First-principles data

Crystal & Case & Method & Remark & Reaction energy of the ligand's uptake [eV] \\
\hline
chlorinated (-111) facet of m-HfO$_2$ carrying 9.2 Cl per square nanometre & reaction Hf* + Cl* + HBr(g) → HfBr* + HCl(g) at a top Hf atom (originally bonded to 4 O and 3 Cl), 1.31 nm² slab cell & r2SCAN+rVV10 & not checked against measurements; includes the strain of a crowded layer; may include a rearrangement of the surface & -0.03 \\